1. PtNaKF6 (No. 149): r²SCAN ab-plane hole mass 23 m₀, effective hole mass along the crystallographic c axis 18 m₀
2. CrZnP2O7 (No. 2): r²SCAN+U effective hole mass along the crystallographic c axis 5.9 m₀
3. PtBa5Se4 (No. 139): r²SCAN+rVV10 ab-plane hole mass 0.53 m₀, effective hole mass along the crystallographic c axis 38 m₀
4. SnBa2Rb4P4 (No. 9): r²SCAN+rVV10 hole effective mass at 24° from the c axis 1.8 m₀, b-axis hole mass mh,b 1.8 m₀, effective mass of holes at an angle of 10° to [101] 2.7 m₀